When the reaction Al(CH3CH(CH2)CH3)2(Cp)* → Al(CH3CH(CH2)CH3)(Cp)* + CH3CH(CH2)CH3* on Al-terminated θ-CuAl2(001) is calculated with rev-vdW-DF2 (remark: this method missed its lab check), the transition-state energy relative to the adsorbed reactant is 0.30 eV and the apparent activation barrier, referenced to the gas-phase reactant is -0.96 eV.
We ran optB88-vdW//rev-vdW-DF2 on the surface reaction BHN(C(CH3)(NCH(CH3)2))(CH(CH3)2)(ads) → BN(C(CH3)(NCH(CH3)2))(CH(CH3)2)(ads) + H(ads) on Cu(111) (remark: the same calculation in rev-vdW-DF2 missed its lab check) and found that its transition-state energy relative to the adsorbed reactant is 0.38 eV.
When CH3CO* → CH2CO* + H* on the Si-terminated CoSi2(111) surface is calculated with r²SCAN+rVV10//rev-vdW-DF2 (remark: the same calculation in rev-vdW-DF2 missed its lab check), the transition-state energy relative to the adsorbed reactant is 1.38 eV.
When the reaction Ta((CH3)3CN)(N(CH3)2)2(NH3)* → Ta((CH3)3CN)(HN(CH3)2)(N(CH3)2)(NH2)* on N-terminated ε-TaN(10-11) is calculated with RPBE//rev-vdW-DF2, the transition-state energy relative to the adsorbed reactant is 0.99 eV.
We ran rev-vdW-DF2 on the reaction Mo((CH3)3CN)(N(CH3)2)* → Mo((CH3)3CN)* + N(CH3)2* on Si-terminated Mo3Si(110) (remark: this method missed its lab check) and found that its transition-state energy relative to the adsorbed reactant is 1.01 eV.
We ran rev-vdW-DF2 on CH2CH* → C2H2* + H* on the Al-terminated Al3Ti(110) surface (remark: this method missed its lab check) and found that its transition-state energy relative to the adsorbed reactant is 0.61 eV.
When the splitting of surface-bound SiCl2OC(CH3)(CHC(CH3)(O)) into surface-bound SiClOC(CH3)(CHC(CH3)(O)) and one Cl adatom on the CsCl-type RuSi(110) slab terminated by Ru and Si is calculated with r²SCAN+rVV10//rev-vdW-DF2 (remark: the same calculation in rev-vdW-DF2 missed its lab check; the saddle has no imaginary mode on a rigid slab), the transition-state energy relative to the adsorbed reactant is 0.73 eV.
When the reaction Rh(MeCp)(chd)* → Rh(MeCp)* + chd* on Rh(111) (chd: 1,3-cyclohexadiene) is calculated with rev-vdW-DF2 (remark: this method missed its lab check; the saddle is mainly another motion than the bond's breaking), the transition-state energy relative to the adsorbed reactant is 0.96 eV and the apparent activation barrier, referenced to the gas-phase reactant is -0.39 eV.
When the ligand-loss step on Al/Ir-terminated IrAl(110) (Ir(CH3CH(CH2)CH3)F5* → IrF5* + CH3CH(CH2)CH3*) is calculated with rev-vdW-DF2 (remark: this method missed its lab check; a bond is so stretched that an adsorbate may be little more than its pieces; the barrier may be far too high, as the path may not begin at the reactant's lowest pose; only an estimate, as no saddle converged), the transition-state energy relative to the adsorbed reactant is 0.60 eV.
When cleavage of hydrogen from surface-bound CH2CHC, with CHCHC and H both staying adsorbed, on C54-TiSi2(111) terminated by silicon is calculated with rev-vdW-DF2 (remark: this method missed its lab check), the transition-state energy relative to the adsorbed reactant is 0.82 eV.
When SiClF(ads) → SiF(ads) + Cl(ads) on Si-terminated tetragonal WSi2(112) is calculated with rev-vdW-DF2 (remark: this method missed its lab check), the transition-state energy relative to the adsorbed reactant is 0.30 eV.
We ran optB88-vdW//rev-vdW-DF2 on the reaction WHBr* → WH* + Br* on W(110) (remark: the same calculation in rev-vdW-DF2 missed its lab check) and found that its transition-state energy relative to the adsorbed reactant is 0.46 eV.
We ran r²SCAN+rVV10//rev-vdW-DF2 on the reaction Ru(tmm)(CO)* → Ru(tmm)* + CO* on Ru(10-11) (tmm: trimethylenemethane) (remark: the same calculation in rev-vdW-DF2 missed its lab check) and found that its transition-state energy relative to the adsorbed reactant is 0.22 eV.
We ran r²SCAN+rVV10//rev-vdW-DF2 on CH3C(CH2)(CH3)N* → CH3C(CH2)CH3* + N* on the Si-terminated Mo5Si3(110) surface (remark: the same calculation in rev-vdW-DF2 missed its lab check) and found that its transition-state energy relative to the adsorbed reactant is 1.05 eV.
When Mo(CO)2* → Mo(CO)* + CO* on Mo(110) precovered with 10.7 N atoms/nm² (surface cell area 1.12 nm²) is calculated with rev-vdW-DF2 (remark: this method missed its lab check on clean surfaces' barriers; the surface itself rearranges; the layer has a lower arrangement that the search missed; the barrier may be too high, as the path starts above the reactants' lowest state; the layer rearranges into a higher form than its reference, and a lower one may exist), the transition-state energy relative to the adsorbed reactant is 1.61 eV and the Ea,rev (from separately adsorbed products) is 2.10 eV.
When *CH3NH → *CH2NH + *H on the Al/Co-terminated CoAl(110) facet is calculated with rev-vdW-DF2 (remark: this method missed its lab check), the transition-state energy relative to the adsorbed reactant is 0.45 eV.